{"formula": "cesium scandium plutonium oxide Cs2ScPu3O12", "sg": "R-3m", "xc": "DFT-r2SCAN", "electron effective mass in the ab plane [m_e]": 5.1, "electron effective mass along c [m_e]": 16}
{"formula": "lithium protactinium bromide LiPaBr5", "sg": "C2/c", "xc": "r²SCAN+rVV10", "electron effective mass along a direction 3° from [101] [m_e]": 20}
{"formula": "cadmium neptunium molybdenum oxide CdNpMoO6", "sg": "P42nm", "xc": "DFT-r2SCAN", "electron effective mass in the ab plane [m_e]": 8.0, "electron effective mass along c [m_e]": 1.4}
{"formula": "C16H18Cl2O2Sn", "sg": "P-1", "xc": "r²SCAN+rVV10", "m_e* (23° from a*) [m_e]": 2.6, "electron effective mass along a direction 11° from [101] [m_e]": 3.1, "effective electron mass along a direction 18° from [010] [m_e]": 12}
{"formula": "barium ruthenium oxide Ba2Ru3O8", "sg": "C2/m", "xc": "DFT-r2SCAN", "electron effective mass along c [m_e]": 4.0, "m_e* along b [m_e]": 30}
{"formula": "K2AgF4 (potassium tetrafluoroargentate(II))", "sg": "P21/c", "xc": "DFT-r2SCAN", "effective mass of electrons in the plane perpendicular to that direction [m_e]": 12}
{"formula": "lithium barium phosphide Li3BaP2", "sg": "C2/m", "xc": "DFT-r2SCAN", "electron effective mass along c [m_e]": 0.33, "m_e* along b [m_e]": 0.79, "conduction-band effective mass along the bc-plane normal [m_e]": 12}
{"formula": "olivine Er2ZnS4", "xc": "DFT-r2SCAN", "m_e* along b [m_e]": 0.37, "a-axis electron effective mass [m_e]": 0.69, "electron effective mass along c [m_e]": 2.2}
{"formula": "lead tin tungsten oxide Pb4Sn3WO13", "sg": "R3m", "xc": "DFT-r2SCAN", "electron effective mass in the ab plane [m_e]": 0.33, "electron effective mass along c [m_e]": 0.41}
{"formula": "Ca2B2O5 (calcium pyroborate)", "sg": "P-1", "xc": "DFT-r2SCAN", "m_e* (27° from a*) [m_e]": 0.44, "electron effective mass along a direction 4° from [1−11] [m_e]": 0.60, "electron effective mass along a direction 15° from [011] [m_e]": 0.67}
{"formula": "KAg2TaSe4", "sg": "Ama2", "xc": "r²SCAN+rVV10", "a-axis electron effective mass [m_e]": 0.72, "electron effective mass along c [m_e]": 1.6, "m_e* along b [m_e]": 6.6}
{"formula": "RaZnH4", "sg": "Pnma", "xc": "DFT-r2SCAN", "m_e* along b [m_e]": 0.85, "a-axis electron effective mass [m_e]": 1.6, "electron effective mass along c [m_e]": 2.1}
{"formula": "bismuth copper palladium sulfide BiCuPdS3", "sg": "P212121", "xc": "DFT-r2SCAN", "a-axis electron effective mass [m_e]": 0.61, "m_e* along b [m_e]": 0.62, "electron effective mass along c [m_e]": 0.71}
{"formula": "CsRhMo2O8", "sg": "P-3m1", "xc": "DFT-r2SCAN", "electron effective mass in the ab plane [m_e]": 2.0}
{"formula": "C11H13NO", "sg": "P21", "xc": "r²SCAN+rVV10", "m_e* along b [m_e]": 4.5, "electron effective mass at 12° from the a axis [m_e]": 9.1, "electron effective mass at 12° from c* [m_e]": 41}
{"formula": "CoSbP", "sg": "Pbca", "xc": "DFT-r2SCAN", "a-axis electron effective mass [m_e]": 0.71, "m_e* along b [m_e]": 0.82, "electron effective mass along c [m_e]": 3.6}